We ran r2SCAN on the (001) face of tetragonal HfTa2Au in P4/nmm, #129 and found that its surface energy per unit area is 1.59 J/m².
We ran r2SCAN on the (001) face of tetragonal Be5O4Te in P-42_1m, #113 and found that its surface energy per unit area is 0.04 J/m².
When the (12-32) face of rhombohedral Pt2SbP7F24 in R3m, #160 is calculated with r2SCAN+rVV10, the surface energy per unit area is 0.12 J/m².
When the (1-10) face of triclinic MnGa3Nb11WO36 in P1, #1 is calculated with r2SCAN, the surface energy per unit area is 0.76 J/m².
We ran r2SCAN on the (112) surface of Zr5Ir3Au7 in I4mm and found that its surface energy per unit area is 1.42 J/m².
When the (001) face of tetragonal KIr4Al3As in P4/nmm, #129 is calculated with r2SCAN+rVV10, the surface energy per unit area is 0.19 J/m².
We ran r2SCAN on the (001) face of orthorhombic K2MgH4 in Pnma, #62 and found that its surface energy per unit area is 0.23 J/m².
When the (100) face of orthorhombic thallium tungstate (Tl2WO4) in P2_12_12_1, #19 is calculated with r2SCAN+rVV10 (remark: perhaps lowered by a distortion), the surface energy per unit area is 0.31 J/m².
We ran r2SCAN on the (041) face of orthorhombic B6AsP5 in C222, #21 and found that its surface energy per unit area is 2.11 J/m².
We ran r2SCAN on the (001) face of orthorhombic Al2TeO6 in Pnma, #62 and found that its surface energy per unit area is 1.12 J/m².
We ran r2SCAN on the (11-1) face of monoclinic Li4Sr2CaSi2N6 in Cm, #8 (remark: may be polar) and found that its surface energy per unit area is 0.93 J/m².
When the (001) face of tetragonal ZrIn2 in I4_1/amd, #141 is calculated with r2SCAN, the surface energy per unit area is 1.10 J/m².